- SiO2 (space group P3121, trigonal), α-quartz structure, in tension along [2-1-10], other stresses relaxed: r2SCAN meta-GGA (remark: past the peak, where the crystal may have given way; past the first instability in r2SCAN) transverse strain ε⊥ orthogonal to [01-10] and the load under an applied tensile strain of 36.9% -11.4 %